## Mo(PF<sub>3</sub>)<sub>6</sub>/H<sub>2</sub>O<sub>2</sub> process for Mo, Mo(PF<sub>3</sub>)<sub>6</sub>(g) + 6 H<sub>2</sub>O<sub>2</sub>(g) → Mo(s) + 6 POF<sub>3</sub>(g) + 6 H<sub>2</sub>O(g)
r2SCAN+rVV10//rev-vdW-DF2 results
remark: this method missed its lab check, putting depositions too far uphill
reaction energy without zero-point or thermal corrections: -21.28 eV
thermodynamic driving force as ΔG of reaction at 200 °C, each gas at 1 bar: -24.76 eV
thermodynamic driving force as ΔG of reaction at 300 °C, each gas at 1 bar: -25.43 eV
thermodynamic driving force as ΔG of reaction at 400 °C, each gas at 1 bar: -26.07 eV

## reaction Ru(acac)2(CO)2(g) + 1/3 CH3CH(CH3)OH(g) → Ru(s) + Hacac(g) + 1/3 CH3C(CH3)O(g) + 10/3 CH2CO(g) + 1/3 CO2(g), Hacac: acetylacetone (enol), acac: acetylacetonate
r2SCAN+rVV10//rev-vdW-DF2 results
remark: this method missed its lab check, putting depositions too far uphill
reaction energy without zero-point or thermal corrections: 5.18 eV
thermodynamic driving force as ΔG of reaction at 200 °C, each gas at 1 bar: 1.79 eV
thermodynamic driving force as ΔG of reaction at 300 °C, each gas at 1 bar: 1.17 eV
thermodynamic driving force as ΔG of reaction at 400 °C, each gas at 1 bar: 0.55 eV

## formation of solid Rh and gaseous 4 CO<sub>2</sub> + 9/2 O<sub>2</sub> + 1/2 H<sub>2</sub>O from gas-phase RhH(CO)<sub>4</sub> + 9/2 O<sub>3</sub>
r2SCAN+rVV10//rev-vdW-DF2 results
remark: this method missed its lab check, putting depositions too far uphill
reaction energy without zero-point or thermal corrections: -19.83 eV
thermodynamic driving force as ΔG of reaction at 200 °C, each gas at 1 bar: -21.54 eV
thermodynamic driving force as ΔG of reaction at 300 °C, each gas at 1 bar: -21.94 eV
thermodynamic driving force as ΔG of reaction at 400 °C, each gas at 1 bar: -22.33 eV

## reaction Ir(MeCp)(cod)(g) + 75/2 N2O(g) → Ir(s) + 14 CO2(g) + 75/2 N2(g) + 19/2 H2O(g), cod: 1,5-cyclooctadiene
optB88-vdW//rev-vdW-DF2 results
remark: this method missed its lab check, putting depositions too far uphill
reaction energy without zero-point or thermal corrections: -91.60 eV
thermodynamic driving force as ΔG of reaction at 200 °C, each gas at 1 bar: -109.68 eV
thermodynamic driving force as ΔG of reaction at 300 °C, each gas at 1 bar: -113.10 eV
thermodynamic driving force as ΔG of reaction at 400 °C, each gas at 1 bar: -116.58 eV

## IrAl(s) growth from IrH(PF<sub>3</sub>)<sub>4</sub> and AlH(CH<sub>3</sub>)<sub>2</sub> vapors with 4 PF<sub>3</sub> and 2 CH<sub>4</sub> as gaseous by-products per formula unit
RPBE//rev-vdW-DF2 results
remark: this method missed its lab check, putting depositions too far uphill
reaction energy without zero-point or thermal corrections: -1.93 eV
thermodynamic driving force as ΔG of reaction at 200 °C, each gas at 1 bar: -4.58 eV
thermodynamic driving force as ΔG of reaction at 300 °C, each gas at 1 bar: -5.12 eV
thermodynamic driving force as ΔG of reaction at 400 °C, each gas at 1 bar: -5.63 eV

## reaction 1/2 [Sc(N(CH3)2)3]2(g) + 3 AlH3(N(CH3)3)(g) → Al3Sc(s) + 3 N(CH3)3(g) + 3 HCN(g) + 6 H2(g) + 3 CH4(g)
optB88-vdW//rev-vdW-DF2 results
remark: this method missed its lab check, putting depositions too far uphill
reaction energy without zero-point or thermal corrections: 4.78 eV
thermodynamic driving force as ΔG of reaction at 200 °C, each gas at 1 bar: -3.35 eV
thermodynamic driving force as ΔG of reaction at 300 °C, each gas at 1 bar: -4.84 eV
thermodynamic driving force as ΔG of reaction at 400 °C, each gas at 1 bar: -6.34 eV

## reaction Ni(acac)2(g) + 2 SiH3N(CH3)2(g) → NiSi2(s) + 2 CH3NCH2(g) + 3 C2H2(g) + 4 CO(g) + 8 H2(g), acac: acetylacetonate
optB88-vdW//rev-vdW-DF2 results
remark: this method missed its lab check, putting depositions too far uphill
reaction energy without zero-point or thermal corrections: 14.86 eV
thermodynamic driving force as ΔG of reaction at 200 °C, each gas at 1 bar: 3.65 eV
thermodynamic driving force as ΔG of reaction at 300 °C, each gas at 1 bar: 1.71 eV
thermodynamic driving force as ΔG of reaction at 400 °C, each gas at 1 bar: -0.25 eV

## reaction Ta(N(CH3)2)5(g) + 2 SiH3N(CH3)2(g) → TaSi2(s) + 2 CH3NCH2(g) + 5 HCN(g) + 13/2 H2(g) + 5 CH4(g)
RPBE//rev-vdW-DF2 results
remark: this method missed its lab check, putting depositions too far uphill
reaction energy without zero-point or thermal corrections: 5.60 eV
thermodynamic driving force as ΔG of reaction at 200 °C, each gas at 1 bar: -6.48 eV
thermodynamic driving force as ΔG of reaction at 300 °C, each gas at 1 bar: -8.63 eV
thermodynamic driving force as ΔG of reaction at 400 °C, each gas at 1 bar: -10.78 eV